Computed values

According to HSE06 on r²SCAN geometries, an In atom (neighbours O at 2.11, 2.14, 2.14, 2.20 and 2.22 Å; nearest metal Zn at 2.99 Å; 5.42 Å from the defect) at an O vacancy (charge +1; the missing O was bonded to 1 In, 1 Ga and 2 Zn; nearest metals Zn at 1.9 Å, Ga at 2.0 Å, In at 2.5 Å, Zn at 2.9 Å and Ga at 3.7 Å) in a-InGaZnO4 (cooling rate 3 K/ps) (remark: not checked against measurements; a learned potential made the glass; this method's Ga and In couplings were 30 to 70% too small in two measured radicals; the isotropic part lacks core polarization; this form is never the stable one in HSE06) has a Fermi contact term for ¹¹⁵In of 90.0 MHz, a ¹¹⁵In hyperfine coupling tensor principal component (smallest in magnitude) of 88.0 MHz, an A_mid(¹¹⁵In) (hyperfine principal value of intermediate magnitude) of 88.0 MHz and a principal ¹¹⁵In hyperfine coupling constant of greatest magnitude of 94.0 MHz.